Simulation summary

formula; space group; case; method; remark; result
β-Si3N4; -; vacancy–C defect pair (Va_N–C_Si), most favourable atomic arrangement for each defect charge; DD-r2SCAN; not checked against measurements; "lowest of the three principal elastic dipole components, charge +3, Fermi level pinned to the VBM (positive = lattice dilation) -22.1 eV; P_2 (principal elastic dipole components ordered P_1 ≤ P_2 ≤ P_3, positive = expansive), q = +3, E_F = E_VBM -0.7 eV; P_1 in the +3 charge state for E_F = E_v (elastic dipole principal values ordered P_1 ≥ P_2 ≥ P_3, positive for dilatation of the crystal) 11.3 eV"
cristobalite-like GeSe2; I-42d, #122; Sn-on-Se substitution; r2SCAN+rVV10 with HSE06 band edges; -; "transition level (0/2+) above E_v 0.59 eV; transition level (0/2+) below E_c 1.78 eV; transition level (2−/0) above E_v 1.74 eV; transition level (2−/0) below E_c 0.64 eV"
gas-phase dissociation Pd(hfac)2⁻ → Pd(hfac)⁻ + hfac; -; hfac: hexafluoroacetylacetonato; ωB97M-V//ωB97X-D3(BJ); not checked against measurements; fragmentation energy at 0 K 4.40 eV
aqueous conversion of [Ni(C4H5O6)(H2O)4]⁺ (octahedral, triplet, ligand bound by 1 alcohol OH and 1 carboxyl O, protonated at alcohol O, carboxyl O and coordinated alcohol O) to [Ni(C4H5O6)(H2O)5]⁺ (octahedral, triplet, ligand bound by 1 carboxyl O, protonated at alcohol O ×2 and carboxyl O); -; "balanced by liquid water; ligand, in any protonation state: L-tartrate"; LC-ωPBE-D3(BJ)/SMD//B3LYP-D4 with no outer waters; not checked against measurements; standard ΔG at 25 °C 10.6 kJ/mol
NbLiO3; R3c, #161; LiNbO3-type crystal, [10-10] compressive loading, cell otherwise free to relax; r²SCAN; past the first instability in r2SCAN; "ΔV/V_0 at a compressive strain of 18% -10.1 %; ΔV/V_0 at a compressive strain of 20% -11.3 %; ΔV/V_0 at a compressive strain of 21% -11.9 %; ΔV/V_0 at a compressive strain of 22% -12.4 %"
In2O3 in the amorphous state; -; "In atom (bonded to 6 O; 3.76 Å from the defect) at interstitial H (charge -1; as H on metal; nearest metals In at 1.8 Å, In at 1.9 Å, In at 2.8 Å, In at 2.9 Å and In at 3.5 Å)"; r²SCAN; "such values missed their lab check, which had only other elements; a learned potential made the glass; usually not the lowest form at this charge"; "¹¹⁵In quadrupolar coupling constant C_Q 198 MHz; quadrupole asymmetry parameter η 0.36"
diamond-cubic Ge; Fd-3m, #227; H–C defect pair (H_i–C_Ge), at the measured lattice, charge -1, C3v symmetry, atom: the defect's C, with 1 H and 3 Ge as neighbours; r²SCAN; -; "highest single-atom vibrational wavenumber with all other atoms frozen 870 cm-1; Einstein wavenumber along the intermediate principal axis (all other atoms fixed) 581 cm-1; Einstein wavenumber along the softest principal axis (all other atoms fixed) 581 cm-1"
IrF3 adsorbed on Ir(111); -; -; optB88-vdW//rev-vdW-DF2; the same calculation in rev-vdW-DF2 missed its lab check on binding energies; "harmonic ΔG_ads at 200 °C, 10 Pa -2.77 eV; harmonic ΔG_ads at 300 °C, 10 Pa -2.48 eV; harmonic ΔG_ads at 400 °C, 10 Pa -2.19 eV"